Computed values

Compound  Symmetry  Method  Remark  Formation energy [eV per atom]
tetragonal LaVBN  P4/nmm, No. 129  PBE  -  -0.78
tetragonal Hf2Au  I4/mmm, No. 139  PBEsol  -  -0.45
hexagonal TiTaCu2  P-6m2, No. 187  PET-OMAD-S (machine-learned potential)  -  0.17
orthorhombic AgMo  Cmme, No. 67  revPBE  doubtful: it includes the strain energy of another functional's geometry  0.27
monoclinic B2NP  Cm, No. 8  LDA  -  -0.63
trigonal BeAl2Rh3  P-3m1, No. 164  LAK  doubtful: it includes the strain energy of another functional's geometry  -0.96
NbW3  Pm-3m  PET-OMAD-S (machine-learned potential)  -  0.50
full-Heusler LuPd2Sn  -  AM05  doubtful: it includes the strain energy of another functional's geometry  -0.92